Computed values

A substitutional Mg impurity at the In site paired with an In vacancy defect (MgIn–VIn) in cubic indium sesquioxide (charge -1, spin 1/2, on the In site with 6 O at a mean 2.18 Å and the In site with 6 O at a mean 2.19 Å, about C1 symmetry, nucleus: In with 6 O at 2.11 to 2.47 Å, 2.47 Å from the atom with the most spin) was studied in HSE06, where its e²Qq/h of ¹¹⁵In equals 290 MHz, its η_EFG equals 0.30, its atomic spin population (Voronoi partitioning) equals -0.002 electrons, its local s-channel spin population (PAW-sphere projection) equals -0.001 electrons and its site-projected net spin of p character (PAW sphere) equals -0.001 electrons.
Within HSE06, a substitutional Li impurity at the Zn site paired with a substitutional Si impurity at the Ga site (LiZn–SiGa) in indium gallium zinc oxide [P2/m] (Ga and Zn ordered in rows, charge +1, spin 1/2, about C1 symmetry, nucleus: In with 6 O at 2.15 to 2.25 Å, 3.11 Å from the atom with the most spin) is found to have an e²Qq/h of ¹¹⁵In of 200 MHz, a η_EFG of 0.54, an atomic spin population (Voronoi partitioning) of -0.003 electrons, a local s-channel spin population (PAW-sphere projection) of -0.001 electrons and a site-projected net spin of p character (PAW sphere) of -0.002 electrons.